First-principles data

At the r2SCAN on r2SCAN+rVV10 geometries level, intact adsorbed SiH2Cl2 on AlN(0001), with three F for every four top Al atoms (coverage 1.00 per nm²) (remark: the slab has an unscreened polarization field; at best metastable, as a reacted form is lower; a bond of the surface opens) shows a vacuum level (VL) shift due to the adsorbate, referenced to the adsorbate-free surface of 0.26 eV. At the r2SCAN on r2SCAN+rVV10 geometries level, intact adsorbed AlCl3 on fluorinated monoclinic HfO2(001), with 7.6 bridging F per nm² (coverage 0.95 per nm²) (remark: one of several forms of this termination; the surface is metastable, as it has a lower form) shows a vacuum level (VL) shift due to the adsorbate, referenced to the adsorbate-free surface of 0.57 eV. At the r2SCAN on r2SCAN+rVV10 geometries level, intact adsorbed BCl3 on clean Ge(100)-p(2×2) surface with asymmetric dimers (surface coverage 0.78 nm⁻²) (remark: partly dissociated, with a bond stretched by over 18%; at best metastable, as a reacted form is lower) shows a vacuum level (VL) shift due to the adsorbate, referenced to the adsorbate-free surface of 0.54 eV. At the r2SCAN on r2SCAN+rVV10 geometries level, reacted WF6 (split into F5W (on O and Zn) and F (on Zn)) on wurtzite ZnO(10-10) fluorinated to 11.9 F/nm² (surface coverage 0.75 nm⁻²) (remark: the surface is metastable, as it has a lower form; other products may be lower) shows a vacuum level (VL) shift due to the adsorbate, referenced to the adsorbate-free surface of -0.12 eV. According to r2SCAN on r2SCAN+rVV10 geometries, the adsorbed product of the step O-H* + O-Ta(NMe2)4* → (O)2Ta(NMe2)3* + HNMe2 (earlier: Ta(NMe2)5 binds at O-H and loses NMe2 as HNMe2) on a-SiO2 (4.1 OH/nm²) (surface coverage 0.69 nm⁻²) (remark: one small patch, and a learned potential made the glass; the surface is metastable, as it has a lower form; the product may have lower forms) has a vacuum level (VL) shift due to the adsorbate, referenced to the adsorbate-free surface of -0.60 eV. According to r2SCAN on r2SCAN+rVV10 geometries, reacted HCl (split into Cl (with no bond to the surface) and H (on O)) on hydroxylated α-Al2O3(0001) (5.1 terminal OH/nm², 5.1 bridging OH/nm²) (surface coverage 0.73 nm⁻²) (remark: other products may be lower) has a vacuum level (VL) shift due to the adsorbate, referenced to the adsorbate-free surface of -0.36 eV.